Calculations on monoclinic V₂ZrHfC₂N₂ (space group No. 12) with GGA-PBEsol (remark: doubtful) yield an average volume per atom of 10 Å³/atom.

With MACE-MPA-0+D3(BJ) (machine-learned potential), we obtain for monoclinic BeCuGaTe₃ (beryllium copper gallium telluride) (space group No. 9) an average volume per atom of 25 Å³/atom.

Calculations on Sn4H8N2S2 (space group C2/c) (+2% biaxial strain in the (001) plane) with r2SCAN+rVV10 yield a hole eff. mass (directional harmonic avg.) of 2.676 m0, an E_strain of 0.904 meV per atom and an average of the two in-plane principal stresses (tension taken as positive) of 0.431 GPa.

Calculations on trigonal InGa₄AlN₆ (indium gallium aluminum nitride) (space group No. 143) (ε = -1.5% along [0001], all other strain components zero) with WC yield a computed band-gap energy of 1.8 eV.

With GW (G₀W₀@PBE), we obtain for trigonal B₂PAs (space group No. 156) ((0001)-plane biaxial strain: +2.4%) a computed band-gap energy of 1.6 eV.

Calculations on MnCrP2 (space group P63/mmc) (on the lattice of MnWP2) with r2SCAN meta-GGA yield a magnetization M of 1.2 μ_B/atom.

With r2SCAN meta-GGA, we obtain for monoclinic Rb₂LaBiTe₄ (rubidium lanthanum bismuth telluride) (space group No. 10) (1 GPa) a computed smallest valence-to-conduction band gap at the same k-point of 1.930 eV.

Calculations on SrTlO6Br (space group P312) with MS2 yield an effective mass of electrons of 0.45 m0.

With SevenNet-0 (machine-learned potential), we obtain for trigonal KIrO₂ (potassium iridium oxide) (space group No. 164) an average volume per atom of 14 Å³/atom.

With GGA-PBEsol, we obtain for trigonal OsBaSbO₆ (space group No. 149) an electronic DOS in a window of about ±0.2 eV centered on the Fermi energy of 0.381 states/eV per atom, a spin polarisation in the vicinity of the Fermi level of 68.02 % and a largest atomic spin magnetic moment of 1.818 μB.

With vdW-DF-C09, we obtain for monoclinic GaK₆BAs₄ (space group No. 5) a hole eff. mass (directional harmonic avg.) of 1.317 m0.

Calculations on MoIr3 (space group P63/mmc) (-1.5% uniaxial strain along [1-100]) with r2SCAN meta-GGA yield an electronic DOS in a window of about ±0.2 eV centered on the Fermi energy of 0.572 states/eV per atom, an E_strain of 5.754 meV per atom and a uniaxial stress σ (positive in tension) of -8.555 GPa.